{"formula": "full-Heusler SnFeCo2(311) surface", "xc": "r2SCAN meta-GGA", "vacuum work function [eV]": 4.20}
{"formula": "AlZn3Tb4", "sg": "Im-3m, #229", "xc": "r2SCAN meta-GGA", "modulus of rigidity [GPa]": 37, "Young modulus [GPa]": 94}
{"formula": "cesium cadmium triiodide", "sg": "P63/mmc, #194", "xc": "HSE06, on the structure from r2SCAN+rVV10, of the electrons alone, at long wavelengths", "Δn (HSE06)": 0.030, "n (HSE06)": 1.950}
{"formula": "ordered MgSiAs1.5P0.5", "sg": "C2, #5", "xc": "first-order quasi-harmonic phonons in HSE06 (with r2SCAN's k-mesh correction)", "HSE06 maximum directional coefficient of thermal expansion at 300 K [ppm/K]": 9.1}
{"formula": "Fe7Mn6(10-14) surface", "sg": "R-3m, #166", "xc": "r2SCAN meta-GGA", "vacuum work function [eV]": 4.13}
{"formula": "Ni4Zr3Si4", "sg": "Immm, #71", "xc": "r2SCAN meta-GGA", "modulus of rigidity [GPa]": 117, "Young modulus [GPa]": 289}
{"formula": "CuSe3Br", "sg": "Pmna", "xc": "r2SCAN+rVV10", "calculated VBM–CBM gap [eV]": 1.08, "lab value": "CuSe3Br (phase not stated): optical gap = 2.0 eV (single crystal, 298 K, approximate value, spectral reflectance)"}
{"formula": "Ni13Fe3", "sg": "P-6m2, #187", "xc": "r2SCAN+DMFT at 600 K with a fixed double counting, paramagnetic, with an assumed rate for phonons", "ρ(T = 600 K) calculated within DMFT [uOhm cm]": 75}
{"formula": "MgZnSnO4", "sg": "Imma", "case": "(001) surface", "xc": "r2SCAN meta-GGA", "surface energy per unit area [J m-2]": 1.51}
{"formula": "FeMnZr(100) surface", "sg": "Amm2, #38", "xc": "r2SCAN meta-GGA", "surface energy per unit area [J m-2]": 2.22}
{"formula": "BiLa3O6", "sg": "C2/m, #12", "xc": "r2SCAN meta-GGA", "enthalpy of formation [eV/atom]": -3.08}
{"formula": "Te2O3F2", "sg": "P-1, #2", "xc": "r2SCAN+D4", "enthalpy of formation [eV/atom]": -1.55}
{"formula": "Mg3Se2S", "sg": "Cmc21, #36", "xc": "r2SCAN meta-GGA", "enthalpy of formation [eV/atom]": -1.53}
{"formula": "calcium metavanadate", "sg": "C2/m, #12", "xc": "r2SCAN+rVV10", "volume per atom [Å3/atom]": 13.4}
{"formula": "LiBiO3", "sg": "Pccn", "case": "(110) surface", "xc": "r2SCAN meta-GGA", "surface energy per unit area [J m-2]": 0.94}
{"formula": "ullmannite-type IrBiS", "case": "temperature: 300, grain: 20", "xc": "r2SCAN+rVV10", "κL along c at 300 K (r2SCAN-BTE) [W/mK]": 18.75}
{"formula": "Sc6ZrS8", "sg": "Fm-3m", "xc": "r2SCAN meta-GGA", "volume per atom [Å3/atom]": 18.6}
{"formula": "AlB", "sg": "R3m, #160", "xc": "isotropic Eliashberg theory in r2SCAN", "superconducting Tc within the isotropic approximation to Eliashberg theory [K]": 2.1}
{"formula": "strontium peroxide", "sg": "C2/c, #15", "case": "temperature: 300", "xc": "Boltzmann equation in PET-MAD, on a structure that the potential relaxed and DFT didn't", "average lattice thermal conductivity at 300 K from the Boltzmann transport equation with a machine-learned potential [W/mK]": 6.82, "highest principal lattice thermal conductivity at 300 K from the Peierls–Boltzmann equation with a machine-learned force field [W/mK]": 7.30, "smallest principal value of the MLIP-based BTE lattice thermal conductivity tensor at 300 K [W/mK]": 6.16, "lattice thermal conductivity anisotropy ratio κ_max/κ_min at 300 K (BTE, machine-learned potential)": 1.19, "directionally averaged lattice thermal conductivity κL of the isotopically pure crystal at 300 K from the phonon BTE with an ML potential [W/mK]": 6.84, "average fractional linewidth Γ/ω at T = 300 K from the phonon BTE with an ML potential [%]": 2.31}
{"formula": "MoSc3N4", "sg": "P2/c, #13", "xc": "HSE06 hybrid DFT", "maximum local magnetic moment [Bohr magnetons]": 1.16, "magnetization [T]": 0.00}
{"formula": "Pd2InSe3", "sg": "P-3m1", "xc": "r2SCAN meta-GGA", "rms Fermi velocity [10⁵ m/s]": 4.24, "a-axis plasma energy ħω_p [eV]": 3.22, "unscreened plasma frequency along b [eV]": 3.22, "ωp (E ∥ c) [eV]": 2.59}
{"formula": "Pd4CaGe2", "sg": "P42/mnm, #136", "xc": "r2SCAN meta-GGA", "London magnetic penetration depth of the defect-free crystal (r2SCAN plus any SOC correction) [nm]": 53, "ξ_clean (r²SCAN, incl. spin-orbit coupling correction, if any) [nm]": 1211, "electron–phonon coupling constant times mean square phonon energy (r2SCAN, including any spin–orbit correction) [meV²]": 113, "logarithmic average phonon frequency ω_log [meV]": 13.6}
{"formula": "CaLa2Bi2", "sg": "P4/mbm", "xc": "r2SCAN meta-GGA", "T_vis (daylight, 10 nm thick film) [%]": 35, "plasmonic figure of merit −ε′/ε″ at 633 nm": 0.00, "reflectance R at λ = 633 nm [%]": 38, "difference in %R between polarizations (λ = 633 nm) [points]": 3, "a* − b*": 0.4}
{"formula": "Dy12Ge5S28", "sg": "P1", "xc": "r2SCANh", "remark": "4f levels left out", "calculated VBM–CBM gap [eV]": 1.96}
{"formula": "Zn5Dy(21-31) surface", "sg": "P6/mmm, #191", "xc": "r2SCAN meta-GGA", "vacuum work function [eV]": 4.17}
{"formula": "NbNa5O5", "sg": "C2/c, #15", "xc": "r2SCAN meta-GGA", "density [g cm⁻³]": 3.13, "E_hull (compound itself excluded from the hull) [meV/atom]": -3, "crystal binding energy relative to isolated atoms [eV/atom]": 4.51}
{"formula": "Sc2SbO", "sg": "Pmmn, #59", "xc": "isotropic Eliashberg theory in r2SCAN", "superconducting Tc within the isotropic approximation to Eliashberg theory [K]": 0.2}
{"formula": "Pb2CaO3(010) surface", "sg": "Pnma, #62", "xc": "r2SCAN+rVV10", "surface energy per unit area [J m-2]": 0.18}
{"formula": "BeGeP2", "sg": "I-42d, #122", "xc": "r2SCAN meta-GGA", "max. principal κL (300 K, BTE, r2SCAN) [W/mK]": 70.09}
{"formula": "SnPb3Te4", "sg": "P4/mmm, #123", "xc": "derived from perturbation theory for the dielectric response (r2SCAN)", "maximum refractive index n over all polarization directions": 5.33, "mean Born effective charge Z* of tin [e]": 6.86}
{"formula": "CoY3O6", "sg": "Cmc21, #36", "xc": "Boltzmann equation in r2SCAN+U", "wave-like tunneling fraction of the lattice thermal conductivity at 300 K from the Boltzmann transport equation with r2SCAN+U [%]": 12.87, "mean relative phonon linewidth at 300 K (BTE, r2SCAN+U) [%]": 2.63}
{"formula": "TlNaS2", "sg": "Pna21, #33", "xc": "DD-r2SCANH with spin-orbit coupling", "DD-r²SCANH Eg(min. direct) − Eg(fundamental) [eV]": 0.00}